Calculated properties

formula; system; functional; remark; E_seg^FS from substitutional bulk Al3Sc to the Ti fracture surface (negative = favorable) [eV]
substitutional Cu on the Sc site at the Al3Sc(111)/Ti(0001) coincidence interface; one impurity atom per 0.87 nm², near-coincidence match of 1:4 surface cells, in-plane rotation 0°, misfit accommodated by straining the titanium -1.6% and -1.6%; r2SCAN; "not checked against measurements; an idealized interface, with no sites tried inside the Ti; the conductor would break within itself first"; 0.35